Calculated properties

With r2SCAN+rVV10, we obtain for the 121Sb Mössbauer spectrum of Ca3DySb3 (Cc) an average Mössbauer isomer shift (IS) referenced to InSb of 1.49 mm/s.
Calculations on the 121Sb Mössbauer spectrum of monoclinic IrRhSb6 (C2/m) with r2SCAN+rVV10 yield an average Mössbauer isomer shift (IS) referenced to InSb of -0.20 mm/s.
Calculations on the 121Sb Mössbauer spectrum of tetragonal Ca2CuNi3Sb4 (P-4m2) with r2SCAN yield an average Mössbauer isomer shift (IS) referenced to InSb of 0.96 mm/s.
Calculations on the 121Sb Mössbauer spectrum of monoclinic S2Sb2Se (C2/m) with r2SCAN+rVV10 yield an average Mössbauer isomer shift (IS) referenced to InSb of -5.55 mm/s.
With r2SCAN+rVV10, we obtain for the 121Sb Mössbauer spectrum of Na2PuCdSb2 (Pmc21) an average Mössbauer isomer shift (IS) referenced to InSb of 0.94 mm/s.
With r2SCAN+rVV10, we obtain for the 121Sb Mössbauer spectrum of tetragonal Ba5FSb3 (I4/mcm) an average Mössbauer isomer shift (IS) referenced to InSb of 1.11 mm/s.
Calculations on the 121Sb Mössbauer spectrum of monoclinic Rh2Sb4Sr3 (C2/m) with r2SCAN+rVV10 yield an average Mössbauer isomer shift (IS) referenced to InSb of 0.18 mm/s.
Calculations on the 121Sb Mössbauer spectrum of trigonal K2PbSb2Sn (P3m1) with r2SCAN+rVV10 yield an average Mössbauer isomer shift (IS) referenced to InSb of -1.38 mm/s.
With r2SCAN, we obtain for the 121Sb Mössbauer spectrum of tetragonal Ba2Pt3RhSb4 (P-4m2) an average Mössbauer isomer shift (IS) referenced to InSb of 0.55 mm/s.
With r2SCAN, we obtain for the 121Sb Mössbauer spectrum of tetragonal RhSb5Ti10 (I422) an average Mössbauer isomer shift (IS) referenced to InSb of 2.37 mm/s.
With r2SCAN+rVV10, we obtain for the 121Sb Mössbauer spectrum of monoclinic Al2Na7Sb5 (P2_1/m) an average Mössbauer isomer shift (IS) referenced to InSb of 0.67 mm/s.
With r2SCAN+rVV10, we obtain for the 121Sb Mössbauer spectrum of K2BaHgSb2 (Pmc21) an average Mössbauer isomer shift (IS) referenced to InSb of 0.44 mm/s.
With r2SCAN+rVV10, we obtain for the 121Sb Mössbauer spectrum of monoclinic BiS3Sb3Te3 (Cm) an average Mössbauer isomer shift (IS) referenced to InSb of -6.74 mm/s.
With r2SCAN+rVV10, we obtain for the 121Sb Mössbauer spectrum of Sb3AsSe6 (P21/m) an average Mössbauer isomer shift (IS) referenced to InSb of -6.65 mm/s.
With r2SCAN, we obtain for the 121Sb Mössbauer spectrum of Rb2Sb4O11 (C2/m) an average Mössbauer isomer shift (IS) referenced to InSb of 8.08 mm/s.
With r2SCAN+rVV10, we obtain for the 121Sb Mössbauer spectrum of monoclinic PSbSn (Cm) an average Mössbauer isomer shift (IS) referenced to InSb of -2.27 mm/s.
Calculations on the 121Sb Mössbauer spectrum of monoclinic Mg2Pt3Sb3Ta (Cc) with r2SCAN yield an average Mössbauer isomer shift (IS) referenced to InSb of 1.93 mm/s.
With r2SCAN+rVV10, we obtain for the 121Sb Mössbauer spectrum of monoclinic BiSb2 (C2/m) an average Mössbauer isomer shift (IS) referenced to InSb of -2.44 mm/s.
Calculations on the 121Sb Mössbauer spectrum of monoclinic AgSb3Sn2 (Cc) with r2SCAN+rVV10 yield an average Mössbauer isomer shift (IS) referenced to InSb of -0.72 mm/s.
Calculations on the 121Sb Mössbauer spectrum of tetragonal AuSb4U2 (P-4m2) with r2SCAN+rVV10 yield an average Mössbauer isomer shift (IS) referenced to InSb of -0.04 mm/s.
Calculations on the 121Sb Mössbauer spectrum of monoclinic BiLa4PSb2 (P2/m) with r2SCAN+rVV10 yield an average Mössbauer isomer shift (IS) referenced to InSb of 1.02 mm/s.
Calculations on the 121Sb Mössbauer spectrum of orthorhombic Cl2MnO6Sb4 (P2_12_12_1) with r2SCAN yield an average Mössbauer isomer shift (IS) referenced to InSb of -4.51 mm/s.
Calculations on the 121Sb Mössbauer spectrum of tetragonal Rh5Sb5V4 (I-4) with r2SCAN yield an average Mössbauer isomer shift (IS) referenced to InSb of 2.00 mm/s.
With r2SCAN, we obtain for the 121Sb Mössbauer spectrum of tetragonal La2MnPd3Sb4 (P-4m2) an average Mössbauer isomer shift (IS) referenced to InSb of 0.74 mm/s.
With r2SCAN+rVV10, we obtain for the 121Sb Mössbauer spectrum of monoclinic CeS6Sb3 (P2_1/m) an average Mössbauer isomer shift (IS) referenced to InSb of -5.93 mm/s.
Calculations on the 121Sb Mössbauer spectrum of triclinic Mn3Nd2S12Sb4 (P-1) with r2SCAN yield an average Mössbauer isomer shift (IS) referenced to InSb of -6.46 mm/s.
With r2SCAN, we obtain for the 121Sb Mössbauer spectrum of tetragonal GaPd12Sb3 (P4/mmm) an average Mössbauer isomer shift (IS) referenced to InSb of 0.43 mm/s.
Calculations on the 121Sb Mössbauer spectrum of monoclinic BiHf2Ir2Sb (Pm) with r2SCAN yield an average Mössbauer isomer shift (IS) referenced to InSb of 2.81 mm/s.
With r2SCAN+rVV10, we obtain for the 121Sb Mössbauer spectrum of monoclinic Ba3Sb3Y (C2/c) an average Mössbauer isomer shift (IS) referenced to InSb of 1.19 mm/s.
With r2SCAN, we obtain for the 121Sb Mössbauer spectrum of cubic C12La21Mn8Sb7 (Fm-3m) an average Mössbauer isomer shift (IS) referenced to InSb of 1.36 mm/s.
Calculations on the 121Sb Mössbauer spectrum of tetragonal Ba2Pd4PtSb3 (P-4m2) with r2SCAN yield an average Mössbauer isomer shift (IS) referenced to InSb of 0.72 mm/s.
With r2SCAN+rVV10, we obtain for the 121Sb Mössbauer spectrum of AgAuSb4 (P21/c) an average Mössbauer isomer shift (IS) referenced to InSb of -2.09 mm/s.